Calculated properties

Task: estimate the rev-vdW-DF2 result for Ge2O3H2 (R-3) (+2.25% shear strain between [11-20] and [1-100]).
Answer: electron band mass 1.05 m_e

Task: estimate the PET-OMAD-S (machine-learned potential) result for Sr4As2O (I4/mmm) (+3% uniaxial strain along [110]).
Answer: average volume per atom 27.1 Å³ per atom

Q: What does DFT-PBE give for Ga2Al3AsSb4 (Imm2)?
A: The lattice parameter a is 4.336 Å, the unit-cell parameter b is 4.343 Å, the c lattice constant is 30.61 Å, the calculated density is 4.508 g cm⁻³ and the avg. NN distance r_NN is 2.642 Å.

Q: What does DFT-PBE give for HfTi3NbN5 (R3m) (+1% biaxial strain in the (0001) plane)?
A: The relative change in the (0001) interplanar spacing is -0.799 %.